Simulation summary

formula  case  theory  remark  result
InSb:Si (F-43m, N_Si = 4.5×10²⁰ cm⁻³, 3.12% of Sb sites)  periodically repeated neutral impurity, at the pure host's r2SCAN+rVV10 lattice constants, SOC not included  LAK on r2SCAN geometries  not checked against measurements  height of the valence-band maximum (VBM) above the Fermi energy 0.196 eV; E_CBM − EF 0.541 eV
CdTe:P (F-43m, N_P = 2.3×10²⁰ cm⁻³, 1.56% of Te sites)  periodically repeated neutral impurity, at the pure host's r2SCAN+rVV10 lattice constants, SOC not included  TASK on r2SCAN geometries  not checked against measurements  VBM position above EF in the charged, jellium-compensated undoped cell with the same hole count 0.081 eV
AlSb:Si (F-43m, N_Si = 5.4×10²⁰ cm⁻³, 3.12% of Sb sites)  periodically repeated neutral impurity, at the pure host's r2SCAN+rVV10 lattice constants, SOC not included  LAK on r2SCAN geometries  not checked against measurements  EF depth below EV (undoped host in the RBA, same hole density p) 0.180 eV; rigid-band density of states at the Fermi level of the undoped host at the same hole concentration 4.5e+21 per eV per cm³
InAlP2 (P-4m2) with Zn on 6.25% of the In sites (6.8×10²⁰ cm⁻³)  ordered alloy, periodic array of neutral dopants, at the undoped r2SCAN lattice, no spin-orbit coupling  TASK on r2SCAN geometries  not checked against measurements  height of the valence-band maximum (VBM) above the Fermi energy 0.208 eV; E_CBM − EF 2.771 eV
bulk AlSb (F-43m) in which Be substitutes for 6.25% of the Al (N_Be = 1.1×10²¹ cm⁻³)  periodically repeated neutral impurity, at the pure host's r2SCAN+rVV10 lattice constants, SOC not included  TASK on r2SCAN geometries  not checked against measurements  height of the valence-band maximum (VBM) above the Fermi energy 0.281 eV; E_CBM − EF 2.326 eV
SiGe:Zn (F-43m, N_Zn = 7.3×10²⁰ cm⁻³, 3.12% of Si sites)  ordered alloy phase, periodic dopants in the neutral charge state, undoped r2SCAN lattice vectors, spin-orbit effects omitted  LAK on r2SCAN geometries  not checked against measurements  VBM position above EF in the charged, jellium-compensated undoped cell with the same hole count 0.439 eV
GaP:C (F-43m, N_C = 3.9×10²⁰ cm⁻³, 1.56% of P sites)  without spin-orbit coupling, periodic arrangement of neutral dopant atoms, undoped bulk r2SCAN cell dimensions  TASK on r2SCAN geometries  not checked against measurements  height of the valence-band maximum (VBM) above the Fermi energy 0.142 eV; E_CBM − EF 2.507 eV